Simulation summary

Within r2SCAN+rVV10, trigonal TlHgNpBr$_{6}$ (#149) is found to have a nearest neighbours (Hg–Br) of 2.84 Å, a nearest neighbours (Np–Br) of 2.89 Å and a nearest neighbours (Tl–Br) of 3.18 Å.
Within r²SCAN, orthorhombic PrFeSi$_{2}$ (#63) is found to have an electrons per atom (filled shells, Pr 5d) of 2.4, a band centre from the Fermi level (filled shells, Pr 5d) of -2.65 eV, an electrons per atom (filled shells, Fe 3d) of 6.8, a band centre from the Fermi level (filled shells, Fe 3d) of -2.36 eV, an electrons per atom (filled shells, Si 3p) of 2.9 and a band centre from the Fermi level (filled shells, Si 3p) of -3.48 eV.
orthorhombic Hf$_{2}$CoB$_{2}$ (#65) was studied in r²SCAN, where its unscreened plasma energy of free electrons equals 4.25 eV, its least unscreened plasma energy over polarisations equals 3.32 eV, its lowest plasmon equals 20.17 eV, its sunlight absorbed by an opaque piece equals 50 %, its daylight through a 10 nm film equals 31 % and its width of hyperbolic range equals 0.00 eV.
Within r²SCAN, tetragonal VNi$_{9}$Al$_{2}$ (#123) is found to have an energy of formation of -0.4 eV per atom.